Simulation summary

| Compound | Symmetry | Method | Result |
|---|---|---|---|
| LiSrMgAu2 | I-4m2 | DFT (r2SCAN) | absorptive part of the interband relative permittivity at 0.5 eV 77; absorptive part of the interband relative permittivity at 0.75 eV 61; absorptive part of the interband relative permittivity at 1 eV 24; absorptive part of the interband relative permittivity at 1.25 eV 14; absorptive part of the interband relative permittivity at 1.5 eV 13; absorptive part of the interband relative permittivity at 2 eV 13 |
| Au2In2Sn | Cmcm | DFT (r2SCAN) | absorptive part of the interband relative permittivity at 0.5 eV 75; absorptive part of the interband relative permittivity at 0.75 eV 60; absorptive part of the interband relative permittivity at 1 eV 42; absorptive part of the interband relative permittivity at 1.25 eV 31; absorptive part of the interband relative permittivity at 1.5 eV 26; absorptive part of the interband relative permittivity at 2 eV 27 |
| YZrCu | Cmcm | DFT (r2SCAN) | absorptive part of the interband relative permittivity at 3 eV 13; absorptive part of the interband relative permittivity at 5 eV 6.6 |
| Pt12ZnSb3 | P4/mmm | DFT (r2SCAN) | absorptive part of the interband relative permittivity at 0.5 eV 25; absorptive part of the interband relative permittivity at 0.75 eV 24; absorptive part of the interband relative permittivity at 1 eV 19; absorptive part of the interband relative permittivity at 1.25 eV 20; absorptive part of the interband relative permittivity at 1.5 eV 25; absorptive part of the interband relative permittivity at 2 eV 32 |